Formula, Symmetry, Case, Functional, Remark, Result
TiAlN2, I41/amd, "interstitial S, S takes a site of N and pushes that atom out, under 1 bar each of H2S and H2, if no compound forms", r2SCAN, "not checked against measurements; the small cell strains the interstitial, raising its energy", log10 of the sulfur solubility (atoms per host atom) at 100 °C -89.5; log10 of the sulfur solubility (atoms per host atom) at 400 °C -50.9; log10 of the sulfur solubility (atoms per host atom) at 800 °C -32.8
antipolar Pbca phase of Hf0.5Zr0.5O2 with 3.12% of anion sites occupied by C and 3.12% of O sites left vacant for charge compensation, -, "stress-free, one quasi-random Hf16Zr16C2O60 cell", r²SCAN+rVV10, -, unit-cell volume per cation site 33.49 Å^3
interstitial W in amorphous In2O3, -, Fermi level at mid-gap, HSE06 on r²SCAN geometries, "not checked against measurements; a learned potential made the glass; the cell was lower at charge +4 and +5, which isn't counted", energetically favoured charge state 6 e
"HfF3-NH2 + HF reaction in water (Hf–N cleavage, cluster model of an oxidized Hf nitride surface)", -, "3 further explicit waters, etchant at 1 mol/L, a path on which the metal first binds the new group", ωB97M-V/SMD//B3LYP-D4, "this method missed its lab check; the change with temperature is unreliable; the metal has fewer neighbors than in many solids, so may react far more easily than its film; the metal may hold too few waters; ωB97M-V's barriers on metals are below measured ones", Gibbs free energy barrier at 80 °C (largest rise from the reactants or any preceding minimum) 43.8 kJ mol⁻¹; lg(k/s⁻¹) per bond from Eyring theory at 80 °C and c(etchant) = 1 mol/L 6.4
wurtzite Zn0.67Mg0.33O with In on 4.17% of the cation sites and compensating vacancies on 2.08% of the cation sites, -, "stress-free, one quasi-random Zn29Mg16In2O48 cell, single domain", PBEsol, the same calculation in r2SCAN+rVV10 missed its lab check; functionals disagree widely, "piezoelectric strain coefficient d33 23.6 pm/V; effective piezoelectric coefficient d33,f of a clamped film along c 12.03 pm/V"
pristine β-Si3N4(0001), -, "Si atom (in C6H18N3Si; bonded to H and 3 N, and to N of the surface) of reacted SiH(NMe2)3 (split into C6H18N3Si (on N and Si) and H (on N)), coverage 0.67 per nm²", HSE06 ΔSCF on r²SCAN+rVV10 geometries, "its lab check passed, but had no case like this; the surface is metastable, as it has a lower form; other products may be lower", "Si 2p3/2 BE (vs. E_vac of the adsorbate-free surface, one-point calibration to experiment) 107.52 eV; Si 2p3/2 BE shift from the substrate signal 0.70 eV"
second transition state in the aqueous cleavage of the Si-Sb bond of SiH2(OH)-SbH2 (a cluster model of antimony-doped silicon) by water (helped by NH3), -, "3 further explicit waters, etchant at 1 mol/L, associative path; at this point: Si-Sb breaks", B3LYP-D4/C-PCM, -, r(Si–Sb_leaving) 2.771 Å; imaginary frequency magnitude 88 cm-1
"wurtzite CdS (P63mc) with an I-for-S substitution level of 2.78%, 5.5×10²⁰ per cm³", -, "periodic array of neutral dopants, at the undoped r2SCAN+rVV10 lattice, no spin-orbit coupling", LAK on r²SCAN geometries, the same calculation in HSE06 missed its lab check, "calculated band gap change of the undoped host at the same electron concentration in a jellium background 0.000 eV; upward shift of the absorption onset energy (pristine host, same electron density, uniform neutralising background) 1.026 eV; optical mass of the pristine host at the same free-electron density with compensating jellium 0.382 m₀; intraband plasma frequency of the pure host at equal electron doping with a homogeneous neutralizing background 1.41 eV"